[RPBE on r2SCAN geometries] cubic Ag in Fm-3m, substitutional Ta on the Ag site at the maximum of the generalized stacking fault energy (GSFE) curve for 1/6[11-2] slip on the (111) plane (remark: not checked against measurements): segregation energy at the site closest to the fault plane (negative = bound) = 0.075 eV, minimum segregation energy among sites near the fault, negative if attractive = 0.003 eV
[HSE06] diamond cubic Si in Fd-3m, substitutional Cd dopant, charge 0, spin 1, about C3v symmetry, nucleus: Si with 4 Si at 2.36 Å, 3.73 Å from the atom with the most spin, mean of 6 alike (remark: the ground state is unsure; the isotropic part lacks core polarization): ²⁹Si Fermi contact term = -8.37 MHz, anisotropic ²⁹Si hyperfine constant b (A∥ = a + 2b) = -2.48 MHz
[HSE06 on r2SCAN geometries] 1.56 at.% C-substituted Ge (Fd-3m, impurity density 6.8×10²⁰ cm⁻³), periodic array of neutral dopants, at the undoped r2SCAN lattice, no spin-orbit coupling, conduction band edge taken at L (remark: not checked against measurements): energy separation of the Γ valley from the lowest conduction band minimum in the undoped crystal = -0.043 eV, energy above the CBM of the electron valley 0.81 of the way from the zone center to X, without doping = 0.323 eV, dopant-induced change in the offset from the band edge of the conduction valley at 0.81 of the Γ–X line = 0.042 eV
[r2SCAN+rVV10//rev-vdW-DF2] reaction Al(N(CH3)2)2(EtCp)* → Al(N(CH3)2)(EtCp)* + N(CH3)2* on Al-terminated RuAl(100) (remark: this method puts whole depositions too far uphill): reaction energy for separately adsorbed reactants and products = 0.64 eV
[harmonic transition-state theory on RPBE//rev-vdW-DF2] the reaction Hhfac* → hfac* + H* on Ir(111), Hhfac: hexafluoroacetylacetone (enol), hfac: hexafluoroacetylacetonate (remark: the reactant is unbound in this method, so this means little): log10 of the forward rate coefficient in s⁻¹ at 200 °C = 8.7, log10 of the forward rate coefficient in s⁻¹ at 300 °C = 9.5, log10 of the forward rate coefficient in s⁻¹ at 400 °C = 10.2
[r2SCAN+rVV10] bare (0001) face of ruthenium, reaction Ru(EtCp)2 → C14H17Ru* + H* (by C-H scission; Ru(EtCp)2 = bis(ethylcyclopentadienyl)ruthenium) at a full inhibitor layer of benzenethiol (bound by PhSH → C6H5* + S* + ½ H2; 1.9 per nm²), 1.57 nm² cell (remark: an unconfirmed saddle; the inhibitors move aside, over an unknown barrier): transition-state Bader charge of the reacting Ru atom = 0.18 e, transition-state Bader charge of the reacting C atom = -0.26 e, transition-state Bader charge of the reacting H atom = -0.10 e
[r2SCAN with HSE06 band edges + a polaron self-interaction correction] 4H-CSi, Mg dopant on a Si site, on the 2a site with 4 C neighbours at a mean 1.88 Å (remark: a lower state may be missing; may be too deep; the host's gap may be too narrow): (2−/1−) defect level above the top of the valence band = 1.28 eV, (2−/1−) defect level below the bottom of the conduction band = 1.86 eV
[optB88-vdW//rev-vdW-DF2] dissociation of adsorbed Mo(CO)6 into adsorbed Mo(CO)5 and CO on the Si-terminated Mo3Si(110) surface (remark: this method puts whole depositions too far uphill; a bond is so stretched that an adsorbate may be little more than its pieces): reaction energy for separately adsorbed reactants and products = -1.93 eV